Formula  Case  Method  R(As-Ge) in the transition-state geometry, new bond [Å]  TS distance between the two H atoms that become bonded [Å]  Transition-state interatomic distance of the As–H bond broken in the reaction [Å]  Transition-state interatomic distance of the Ge–H bond broken in the reaction [Å]  Lower-bound estimate of the transition structure's imaginary frequency [cm^-1]
H-terminated Ge(110)  reaction AsH3(g) + H* → AsH2* + H2(g) (exchange with a surface group; the two bonds swap partners) at a surface Ge atom, 1.36 nm² slab cell  r2SCAN+rVV10  3.00  0.90  1.87  1.92  765